epsilon-iron monosilicide in #198, (110)-plane biaxial strain: -1.5%
functional: r²SCAN
energy at which optical absorption first reaches 10 per micrometre: 0.840 eV
reflectivity at 589 nm: 48.26 %
real refractive index (589 nm): 4.298
absorption index k at 589 nm: 2.271
real refractive index (193 nm): 2.974
absorption index k at 193 nm: 2.245

monoclinic YScC₃N₆ in #8
functional: PBEsol
energy at which optical absorption first reaches 10 per micrometre: 3.113 eV
reflectivity at 589 nm: 21.08 %
real refractive index (589 nm): 2.698
absorption index k at 589 nm: 0.011
real refractive index (193 nm): 2.021
absorption index k at 193 nm: 1.409

orthorhombic tin monoxide in #29, uniaxial strain ∥ [100]: +3%, transverse dimensions constant
functional: rev-vdW-DF2
energy at which optical absorption first reaches 10 per micrometre: 2.721 eV
reflectivity at 589 nm: 25.65 %
real refractive index (589 nm): 3.048
absorption index k at 589 nm: 0.104
real refractive index (193 nm): 1.668
absorption index k at 193 nm: 1.261
measured: unstrained SnO (P4/nmm): refractive index 2.78 (at 589 nm)

rhombohedral CaSbO₃ in #148, shear strain of +3% between the [112̄0] and [0001] directions
functional: r²SCAN
energy at which optical absorption first reaches 10 per micrometre: 2.475 eV
reflectivity at 589 nm: 20.45 %
real refractive index (589 nm): 2.651
absorption index k at 589 nm: 0.002
real refractive index (193 nm): 2.017
absorption index k at 193 nm: 1.051

monoclinic InBiSb₂S₃Te₃ in #6
functional: PBE0
energy at which optical absorption first reaches 10 per micrometre: 1.750 eV
reflectivity at 589 nm: 51.65 %
real refractive index (589 nm): 5.656
absorption index k at 589 nm: 1.577
real refractive index (193 nm): 1.020
absorption index k at 193 nm: 1.853

orthorhombic CsMg₃ZnPAs₂ in #25, (010)-plane biaxial strain: -0.5%
functional: HSE06
energy at which optical absorption first reaches 10 per micrometre: 2.939 eV
reflectivity at 589 nm: 25.50 %
real refractive index (589 nm): 3.036
absorption index k at 589 nm: 0.107
real refractive index (193 nm): 1.311
absorption index k at 193 nm: 2.220

monoclinic LaYTa₂O₈ in #3
functional: SCAN+rVV10
energy at which optical absorption first reaches 10 per micrometre: 4.986 eV
reflectivity at 589 nm: 13.91 %
real refractive index (589 nm): 2.190
absorption index k at 589 nm: 0.000
real refractive index (193 nm): 2.495
absorption index k at 193 nm: 1.038

tetragonal RbAlS₂ in #84
functional: TASK
energy at which optical absorption first reaches 10 per micrometre: 6.687 eV
reflectivity at 589 nm: 5.390 %
real refractive index (589 nm): 1.605
absorption index k at 589 nm: 0.000
real refractive index (193 nm): 2.046
absorption index k at 193 nm: 0.070

tetragonal calcium stannate in #127
functional: N12-SX
energy at which optical absorption first reaches 10 per micrometre: 5.308 eV
reflectivity at 589 nm: 9.430 %
real refractive index (589 nm): 1.886
absorption index k at 589 nm: 0.000
real refractive index (193 nm): 2.194
absorption index k at 193 nm: 0.296

CO2 in P42/mnm, at 8 GPa
functional: HSE06+D3
energy at which optical absorption first reaches 10 per micrometre: 9.520 eV
reflectivity at 589 nm: 5.331 %
real refractive index (589 nm): 1.600
absorption index k at 589 nm: 0.000
real refractive index (193 nm): 1.750
absorption index k at 193 nm: 0.000
measured: CO2 (cubic) at ambient pressure: refractive index 1.4 (at 589 nm, solid CO2)

orthorhombic CsScSe₂ in #71, 8 GPa
functional: HSE06
energy at which optical absorption first reaches 10 per micrometre: 3.141 eV
reflectivity at 589 nm: 17.80 %
real refractive index (589 nm): 2.460
absorption index k at 589 nm: 0.001
real refractive index (193 nm): 1.999
absorption index k at 193 nm: 1.302

TeSe3O8 in Pm, +2% uniaxial strain along [010], other dimensions held
functional: r2SCAN+D3(BJ)
energy at which optical absorption first reaches 10 per micrometre: 4.278 eV
reflectivity at 589 nm: 14.05 %
real refractive index (589 nm): 2.199
absorption index k at 589 nm: 0.000
real refractive index (193 nm): 2.087
absorption index k at 193 nm: 1.503

HCl3 in P21/m
functional: MVS
energy at which optical absorption first reaches 10 per micrometre: 3.459 eV
reflectivity at 589 nm: 8.017 %
real refractive index (589 nm): 1.790
absorption index k at 589 nm: 0.000
real refractive index (193 nm): 1.835
absorption index k at 193 nm: 0.055

rhombohedral Ca₂AuO₂I in #166, (101̄0)-plane biaxial strain: +1.5%
functional: PBEsol
energy at which optical absorption first reaches 10 per micrometre: 3.125 eV
reflectivity at 589 nm: 17.84 %
real refractive index (589 nm): 2.462
absorption index k at 589 nm: 0.000
real refractive index (193 nm): 2.257
absorption index k at 193 nm: 1.542

monoclinic ordered Mg₀.₅Hg₀.₂₅Zn₀.₂₅S in #8
functional: LDA
energy at which optical absorption first reaches 10 per micrometre: 2.743 eV
reflectivity at 589 nm: 22.14 %
real refractive index (589 nm): 2.743
absorption index k at 589 nm: 0.284
real refractive index (193 nm): 2.206
absorption index k at 193 nm: 1.716

monoclinic ordered In₀.₇₅Ga₀.₂₅P₀.₇₅As₀.₂₅ in #8, using the In₃GaP₃Sb cell parameters
functional: HSE06
energy at which optical absorption first reaches 10 per micrometre: 2.259 eV
reflectivity at 589 nm: 33.10 %
real refractive index (589 nm): 3.674
absorption index k at 589 nm: 0.350
real refractive index (193 nm): 1.575
absorption index k at 193 nm: 2.693

tetragonal Au₂ZnSnS₄ in #121
functional: AK13
energy at which optical absorption first reaches 10 per micrometre: 1.485 eV
reflectivity at 589 nm: 21.70 %
real refractive index (589 nm): 2.497
absorption index k at 589 nm: 0.727
real refractive index (193 nm): 2.261
absorption index k at 193 nm: 1.207

rhombohedral double perovskite Ba₂BiSbO₆, +1% biaxial (0001) strain at constant perpendicular cell length
functional: PBEsol
energy at which optical absorption first reaches 10 per micrometre: 2.681 eV
reflectivity at 589 nm: 20.46 %
real refractive index (589 nm): 2.652
absorption index k at 589 nm: 0.000
real refractive index (193 nm): 2.113
absorption index k at 193 nm: 1.097

2H-WTe2 in P63/mmc, +1.5% uniaxial strain along [11-20], other dimensions held
functional: MN12-SX
remark: doubtful
energy at which optical absorption first reaches 10 per micrometre: 1.609 eV

orthorhombic AlSeCl in #59
functional: r2SCAN50
energy at which optical absorption first reaches 10 per micrometre: 6.675 eV
reflectivity at 589 nm: 11.96 %
real refractive index (589 nm): 2.058
absorption index k at 589 nm: 0.000
real refractive index (193 nm): 2.681
absorption index k at 193 nm: 0.033

orthorhombic SrPbHf₂O₆ in #44, (100)-plane biaxial strain: +0.75%
functional: PBEsol
energy at which optical absorption first reaches 10 per micrometre: 3.877 eV
reflectivity at 589 nm: 17.98 %
real refractive index (589 nm): 2.473
absorption index k at 589 nm: 0.000
real refractive index (193 nm): 2.175
absorption index k at 193 nm: 1.911

Sn2LaTaO6 in R-3
functional: PBEsol
energy at which optical absorption first reaches 10 per micrometre: 2.908 eV
reflectivity at 589 nm: 22.52 %
real refractive index (589 nm): 2.806
absorption index k at 589 nm: 0.000
real refractive index (193 nm): 2.024
absorption index k at 193 nm: 1.830

rhombohedral carbon disulfide in #167, 1 GPa
functional: DD-r2SCANH
energy at which optical absorption first reaches 10 per micrometre: 5.360 eV
reflectivity at 589 nm: 12.13 %
real refractive index (589 nm): 2.069
absorption index k at 589 nm: 0.000
real refractive index (193 nm): 2.566
absorption index k at 193 nm: 2.464

rhombohedral CaLi₄P₂ in #166
functional: r²SCAN
energy at which optical absorption first reaches 10 per micrometre: 2.739 eV
reflectivity at 589 nm: 26.18 %
real refractive index (589 nm): 3.095
absorption index k at 589 nm: 0.000
real refractive index (193 nm): 1.787
absorption index k at 193 nm: 2.103

tetragonal OsCuC₅N₆O in #107
functional: SOGGA11
energy at which optical absorption first reaches 10 per micrometre: 3.039 eV
reflectivity at 589 nm: 10.95 %
real refractive index (589 nm): 1.989
absorption index k at 589 nm: 0.028
real refractive index (193 nm): 1.438
absorption index k at 193 nm: 0.702

orthorhombic indium monosulfide in #58, shear strain of +1.12% between the [010] and [100] directions
functional: TASK
energy at which optical absorption first reaches 10 per micrometre: 2.856 eV
reflectivity at 589 nm: 22.67 %
real refractive index (589 nm): 2.818
absorption index k at 589 nm: 0.000
real refractive index (193 nm): 2.087
absorption index k at 193 nm: 1.773

cubic lead selenide in #217
functional: evGW0@r2SCAN
energy at which optical absorption first reaches 10 per micrometre: 3.491 eV
reflectivity at 589 nm: 13.37 %
real refractive index (589 nm): 2.153
absorption index k at 589 nm: 0.000
real refractive index (193 nm): 1.547
absorption index k at 193 nm: 2.478
measured: PbSe (Fm-3m): refractive index 4.59 (at 3000 nm, average of several specimens, reflection)

wurtzite-stannite copper zinc silicon selenide
functional: r²SCAN
energy at which optical absorption first reaches 10 per micrometre: 2.566 eV
reflectivity at 589 nm: 27.21 %
real refractive index (589 nm): 3.162
real refractive index (193 nm): 2.255
absorption index k at 193 nm: 1.979

ilmenite-type zinc metastannate, shear strain of +0.75% between the [112̄0] and [0001] directions
functional: HSE06
energy at which optical absorption first reaches 10 per micrometre: 4.546 eV
reflectivity at 589 nm: 10.60 %
real refractive index (589 nm): 1.966
absorption index k at 589 nm: 0.000
real refractive index (193 nm): 2.164
absorption index k at 193 nm: 0.415

chalcostibite copper antimony disulfide
functional: r2SCAN+D3(BJ)
energy at which optical absorption first reaches 10 per micrometre: 1.773 eV
reflectivity at 589 nm: 44.95 %
real refractive index (589 nm): 4.579
absorption index k at 589 nm: 1.465
real refractive index (193 nm): 1.754
absorption index k at 193 nm: 2.053

trigonal Na₂BeGeSb₂ in #156
functional: r2SCAN0
energy at which optical absorption first reaches 10 per micrometre: 2.432 eV
reflectivity at 589 nm: 31.90 %
real refractive index (589 nm): 3.595
absorption index k at 589 nm: 0.009
real refractive index (193 nm): 1.559
absorption index k at 193 nm: 2.674

trigonal Al₂B₆N₅P₃ in #156
functional: HSE06
energy at which optical absorption first reaches 10 per micrometre: 4.364 eV
reflectivity at 589 nm: 19.55 %
real refractive index (589 nm): 2.585
absorption index k at 589 nm: 0.020
real refractive index (193 nm): 3.265
absorption index k at 193 nm: 0.978